Computed values

[one-shot HSE06 on r2SCAN+rVV10 orbitals and geometries] a free-standing (001) film of 2 cation layers cut from monoclinic (P21/c) HfO2, with 2 H2O taken up on each face per 26 Å² cell (remark: the same calculation in r2SCAN+rVV10 missed its lab check): γ_surf (mean of both faces, relative to the crystal and free H2O at 0 K) = 0.04 J/m2, ΔE per adsorbed H₂O with respect to the clean film (negative when adsorption is favored) = -1.499 eV